formula  symmetry  case  method  remark  E − E_bulk per atom (0 K, μ of excess atoms set to that of metallic Al) [eV per atom]  surface energy per nominal area at 0 K (excess atoms referenced to Al metal) [J/m2]
PtAl2 (platinum dialuminide)  Fm-3m, No. 225  self-supporting film (orientation (100), thickness 0.79 nm), 5 atomic planes thick, aluminum outermost on each side  PBEsol on rescaled r2SCAN geometries  not checked against measurements  0.387  1.43